First-principles data

PW91 gives the (0001) 4H-Cu surface (t<sub>film</sub> = 4.1 Å) a D(E) averaged from about 0.2 eV below to about 0.2 eV above E<sub>F</sub> of 0.346 states/eV per atom.
DFT-PBEsol gives orthorhombic NbPSe (#71) a D(E) averaged from about 0.2 eV below to about 0.2 eV above E<sub>F</sub> of 0.470 states/eV per atom.
r2SCAN+D3(BJ)-ATM gives the (110) surface of LaIrP (I41md) (7.3 Å film) a D(E) averaged from about 0.2 eV below to about 0.2 eV above E<sub>F</sub> of 0.469 states/eV per atom.
DFT-PBE gives the (1 1 0) orthorhombic Ti<sub>2</sub>ZnSn surface (#47) (t<sub>film</sub> = 7.1 Å) a D(E) averaged from about 0.2 eV below to about 0.2 eV above E<sub>F</sub> of 1.286 states/eV per atom.
DFT (LDA) predicts that LaNiBN (P4/nmm) has a D(E) averaged from about 0.2 eV below to about 0.2 eV above E<sub>F</sub> of 0.390 states/eV per atom.
r2SCAN+rVV10 gives the (1 1 1) cubic Al<sub>3</sub>Ni surface (#221) (t<sub>film</sub> = 11.1 Å) a D(E) averaged from about 0.2 eV below to about 0.2 eV above E<sub>F</sub> of 0.353 states/eV per atom.
DFT-PBEsol gives MoRu (P-6m2) a D(E) averaged from about 0.2 eV below to about 0.2 eV above E<sub>F</sub> of 0.890 states/eV per atom and a mean magnitude of the group velocity on the Fermi surface of 5.108 10⁵ m/s.
PW91 gives tetragonal ZrCuInBi (#129) a D(E) averaged from about 0.2 eV below to about 0.2 eV above E<sub>F</sub> of 0.437 states/eV per atom.